DFT results

Calculations on C₃₀H₂₄N₄ in No. 2 with r²SCAN+rVV10 yield a valence-band hole effective mass at an angle of 5° to a of 0.89 mₑ and a b-axis hole effective mass of 9.6 mₑ.

With r²SCAN+rVV10, we obtain for AuCdFrS₂ in No. 67 a hole effective mass along a of 0.60 mₑ, a b-axis hole effective mass of 0.85 mₑ and an effective mass of holes in the c direction of 1.5 mₑ.

Calculations on NbMgF₆ in No. 12 with r2SCAN meta-GGA yield a b-axis hole effective mass of 26 mₑ.

Calculations on ordered K₀.₅Li₁.₅O in No. 14 with r2SCAN meta-GGA yield a b-axis hole effective mass of 3.2 mₑ, an effective hole mass along a direction tilted 4° from the c axis of 4.6 mₑ and a hole effective mass m_h* at 4° from the (100) normal of 25 mₑ.

Calculations on MgMnO(AsO4) in P212121 with r²SCAN+U yield a b-axis hole effective mass of 1.4 mₑ, an effective mass of holes in the c direction of 1.6 mₑ and a hole effective mass along a of 2.5 mₑ.

Calculations on Na₁₂Cs₂S₇ in No. 147 with r2SCAN meta-GGA yield an effective mass of holes in the c direction of 0.60 mₑ.

Calculations on PdRbCs₂O₂ in No. 58 with r²SCAN+rVV10 yield a hole effective mass along a of 4.9 mₑ, an effective mass of holes in the c direction of 6.2 mₑ and a b-axis hole effective mass of 19 mₑ.

With r2SCAN meta-GGA, we obtain for Sr3Nb2O8 in R-3m an effective mass of holes in the a–b plane of 2.5 mₑ and an effective mass of holes in the c direction of 4.8 mₑ.

Calculations on alpha-silver antimony sulfide in No. 15 with r2SCAN meta-GGA yield a b-axis hole effective mass of 1.2 mₑ, an effective mass of holes at 4° to the ab-plane normal of 1.3 mₑ and a valence-band hole effective mass at an angle of 4° to a of 2.2 mₑ.

With r²SCAN+U, we obtain for Ni(OH)2 in Cm an effective hole mass along a direction tilted 4° from the c axis of 1.2 mₑ, a b-axis hole effective mass of 3.2 mₑ and a hole effective mass m_h* at 4° from the (100) normal of 9.8 mₑ.

Calculations on Mg₂K₄Cs₂O₅ in No. 12 with r2SCAN meta-GGA yield a valence-band hole effective mass at an angle of 9° to a of 16 mₑ, a b-axis hole effective mass of 18 mₑ and an effective mass of holes at 9° to the ab-plane normal of 29 mₑ.

With r2SCAN meta-GGA, we obtain for ordered Rb₀.₆Li₀.₄F in No. 139 an effective mass of holes in the a–b plane of 2.1 mₑ.

With r2SCAN meta-GGA, we obtain for AgNbO₃ (silver niobate) in No. 63 an effective mass of holes in the c direction of 1.4 mₑ, a b-axis hole effective mass of 1.7 mₑ and a hole effective mass along a of 2.4 mₑ.

Calculations on Pu₂LaCs₃S₆ in No. 12 with r²SCAN+rVV10 yield a valence-band hole effective mass at an angle of 2° to a of 6.5 mₑ and a b-axis hole effective mass of 18 mₑ.

Calculations on C₁₈H₁₄Cl₂PdS₂ in No. 2 with r²SCAN+rVV10 yield a hole effective mass at 4° from [1−10] of 11 mₑ.

With r²SCAN+rVV10, we obtain for K₂RbAsBr₆ in No. 146 an effective mass of holes in the a–b plane of 6.9 mₑ and an effective mass of holes in the c direction of 5.7 mₑ.

Calculations on Pb₈O₁₃As₂ in No. 12 with r2SCAN meta-GGA yield a b-axis hole effective mass of 2.0 mₑ and a hole effective mass along a of 5.4 mₑ.

Calculations on CuCsBrF₂ in No. 63 with r2SCAN meta-GGA yield a hole effective mass along a of 0.68 mₑ and an effective mass of holes in the c direction of 0.75 mₑ.

With r²SCAN+rVV10, we obtain for PbCuCmSe3 in Cmcm a b-axis hole effective mass of 1.2 mₑ, a hole effective mass along a of 1.4 mₑ and an effective mass of holes in the c direction of 3.5 mₑ.

Calculations on IrCrGdO₆ in No. 163 with r²SCAN+U yield an effective mass of holes in the a–b plane of 2.2 mₑ and an effective mass of holes in the c direction of 1.6 mₑ.

Calculations on Mn₂MgK₃Cl₉ in No. 164 with r²SCAN+U+rVV10 yield an effective mass of holes in the a–b plane of 3.6 mₑ and an effective mass of holes in the c direction of 18 mₑ.

Calculations on Cr2SeS2 in Immm with r2SCAN meta-GGA yield a b-axis hole effective mass of 0.45 mₑ, a hole effective mass along a of 0.76 mₑ and an effective mass of holes in the c direction of 1.9 mₑ.

Calculations on LiAgCu2O2 in Ibam with r2SCAN meta-GGA yield an effective mass of holes in the c direction of 0.63 mₑ, a hole effective mass along a of 1.9 mₑ and a b-axis hole effective mass of 15 mₑ.

With r²SCAN+rVV10, we obtain for Mg(NO₃)₂·2H₂O in No. 14 an effective mass of holes in the c direction of 4.6 mₑ and a hole effective mass along a of 13 mₑ.

With r2SCAN meta-GGA, we obtain for NaBaCuF6 in P312 an effective mass of holes in the a–b plane of 24 mₑ.

With r2SCAN meta-GGA, we obtain for KGe₂N₃ in No. 36 a hole effective mass along a of 0.70 mₑ, a b-axis hole effective mass of 2.8 mₑ and an effective mass of holes in the c direction of 5.0 mₑ.

Calculations on K2LiCu3F12 in C2 with r2SCAN meta-GGA yield a b-axis hole effective mass of 12 mₑ, a valence-band hole effective mass at an angle of 7° to a of 12 mₑ and an effective mass of holes at 7° to the ab-plane normal of 21 mₑ.

Calculations on V₃O₅F₃ in No. 9 with r²SCAN+U yield a hole effective mass m_h* at 15° from the (100) normal of 1.9 mₑ and an effective hole mass along a direction tilted 15° from the c axis of 16 mₑ.

With r2SCAN meta-GGA, we obtain for Ru₃LaBa₄O₁₂ in No. 8 a b-axis hole effective mass of 11 mₑ.

With r2SCAN meta-GGA, we obtain for BeNd₂BaO₅ in No. 14 a b-axis hole effective mass of 1.5 mₑ, an effective mass of holes in the c direction of 3.3 mₑ and a hole effective mass along a of 3.8 mₑ.

Calculations on Y₄N₂S₃ in No. 58 with r2SCAN meta-GGA yield an effective mass of holes in the c direction of 0.86 mₑ and a hole effective mass along a of 1.3 mₑ.

With r2SCAN meta-GGA, we obtain for KHgHF₆ in No. 2 an effective hole mass along a direction tilted 4° from the c axis of 2.0 mₑ and a b-axis hole effective mass of 9.5 mₑ.